First-principles data

Calculations on cubic LuMgPd2 [Fm-3m] with r2SCAN yield a resistivity at 300 K of a square wire 8 nm wide in r2SCAN of 16.0 μΩ cm.
Calculations on cubic NaRhH3 [Pm-3m] with r2SCAN yield a resistivity at 300 K of a square wire 8 nm wide in r2SCAN of 3.8 μΩ cm.
Calculations on MgPt4AlSi [P4/mmm] with r2SCAN yield a resistivity at 300 K of a square wire 8 nm wide in r2SCAN of 12.4 μΩ cm.
With r2SCAN, we obtain for cubic LiNiZnGe [F-43m] a resistivity at 300 K of a square wire 8 nm wide in r2SCAN of 19.8 μΩ cm.
Calculations on KBaCu2Sb2 [P-3m1] with r2SCAN yield a resistivity at 300 K of a square wire 8 nm wide in r2SCAN of 27.9 μΩ cm.
With r2SCAN, we obtain for tetragonal Pd5Tl2Se2 [P4/mmm] a resistivity at 300 K of a square wire 8 nm wide in r2SCAN of 64.5 μΩ cm.
With r2SCAN, we obtain for hexagonal BaCo2In6Ga3 [P6/mmm] a resistivity at 300 K of a square wire 8 nm wide in r2SCAN of 41.2 μΩ cm.
With r2SCAN, we obtain for NaCl-type thorium monosulphide a resistivity at 300 K of a square wire 8 nm wide in r2SCAN of 21.3 μΩ cm.
Calculations on cubic MgPd3H [Pm-3m] with r2SCAN yield a resistivity at 300 K of a square wire 8 nm wide in r2SCAN of 38.7 μΩ cm.
With r2SCAN, we obtain for hexagonal Ti2TlC [P63/mmc] a resistivity at 300 K of a square wire 8 nm wide in r2SCAN of 20.5 μΩ cm.
Calculations on HfAs [P63/mmc] with r2SCAN yield a resistivity at 300 K of a square wire 8 nm wide in r2SCAN of 28.6 μΩ cm.
With r2SCAN, we obtain for tetragonal ZrNiPt2 [I4/mmm] a resistivity at 300 K of a square wire 8 nm wide in r2SCAN of 30.8 μΩ cm.
Calculations on cubic CoAlSb [F-43m] with r2SCAN yield a resistivity at 300 K of a square wire 8 nm wide in r2SCAN of 22.0 μΩ cm.
With r2SCAN, we obtain for BaTlSn [P3m1] a resistivity at 300 K of a square wire 8 nm wide in r2SCAN of 117.7 μΩ cm.
With r2SCAN, we obtain for hexagonal LiAu3 [P63/mmc] a resistivity at 300 K of a square wire 8 nm wide in r2SCAN of 13.2 μΩ cm.
With r2SCAN, we obtain for tetragonal Pt5ZnP [P4/mmm] a resistivity at 300 K of a square wire 8 nm wide in r2SCAN of 35.3 μΩ cm.
Calculations on tetragonal Pd4AuTl2Se2 [P4/mmm] with r2SCAN yield a resistivity at 300 K of a square wire 8 nm wide in r2SCAN of 70.0 μΩ cm.
With r2SCAN, we obtain for trigonal CsCaAuHg3 [P3m1] a resistivity at 300 K of a square wire 8 nm wide in r2SCAN of 49.9 μΩ cm.
With r2SCAN, we obtain for perovskite CaPdH3 a resistivity at 300 K of a square wire 8 nm wide in r2SCAN of 8.5 μΩ cm.
With r2SCAN, we obtain for HfTiZn2Al4 [P4/mmm] a resistivity at 300 K of a square wire 8 nm wide in r2SCAN of 21.7 μΩ cm and a thermal conductivity of the electrons at 300 K of 102 W/(m K).
Calculations on tetragonal TiAl2 [I41/amd] with r2SCAN yield a resistivity at 300 K of a square wire 8 nm wide in r2SCAN of 32.4 μΩ cm and a thermal conductivity of the electrons at 300 K of 44 W/(m K).
Calculations on hexagonal Ti5Sn3S [P63/mcm] with r2SCAN yield a resistivity at 300 K of a square wire 8 nm wide in r2SCAN of 60.3 μΩ cm.
With r2SCAN, we obtain for tetragonal KRh2B2 [I4/mmm] a resistivity at 300 K of a square wire 8 nm wide in r2SCAN of 22.2 μΩ cm.
With r2SCAN, we obtain for tetragonal Ac2Pd5Ag [I4/mmm] a resistivity at 300 K of a square wire 8 nm wide in r2SCAN of 28.7 μΩ cm.
With r2SCAN, we obtain for cubic Y3AlBr3 [Pm-3m] a resistivity at 300 K of a square wire 8 nm wide in r2SCAN of 78.4 μΩ cm.
Calculations on CrB-type vanadium monoboride with r2SCAN yield a resistivity at 300 K of a square wire 8 nm wide in r2SCAN of 22.4 μΩ cm.
With r2SCAN, we obtain for orthorhombic ZrZnGaAl [Pmmm] a resistivity at 300 K of a square wire 8 nm wide in r2SCAN of 26.2 μΩ cm.
Calculations on orthorhombic Y2GaSn3 [Amm2] with r2SCAN yield a resistivity at 300 K of a square wire 8 nm wide in r2SCAN of 33.3 μΩ cm.
With r2SCAN, we obtain for rhombohedral Mg2NiPdSb2 [R3m] a resistivity at 300 K of a square wire 8 nm wide in r2SCAN of 23.2 μΩ cm.
With r2SCAN, we obtain for hexagonal CsYHg4 [P6/mmm] a resistivity at 300 K of a square wire 8 nm wide in r2SCAN of 88.4 μΩ cm.
Calculations on trigonal LaY2Ag3 [P-3m1] with r2SCAN yield a resistivity at 300 K of a square wire 8 nm wide in r2SCAN of 44.7 μΩ cm.
Calculations on BaCd5 [P6/mmm] with r2SCAN yield a resistivity at 300 K of a square wire 8 nm wide in r2SCAN of 28.7 μΩ cm.